DFT results

With r²SCAN, we obtain for tetragonal Sr2GaNbO6 (I4/m, tetragonal) a min. optical phonon freq. at Γ (imag. as negative) of 15.06 cm-1.

With HSE, we obtain for tetragonal Mn2Bi (P4/nmm, tetragonal) (remark: not the ground state; doubtful) a bulk modulus K of 53 GPa.

Calculations on hexagonal MoRhP (P-62m, hexagonal) with revTPSS yield a density of states within about 0.2 eV of the Fermi energy of 0.447 states/eV per atom.

Calculations on CsNbO3 (R3m) with r2SCAN+D3(BJ) yield a min. optical phonon freq. at Γ (imag. as negative) of 157.6 cm-1, a mean electronic dielectric constant ε∞ of 4.435, a directionally averaged long-wavelength refractive index of 2.106 and a refractive index difference ne − no of -0.186.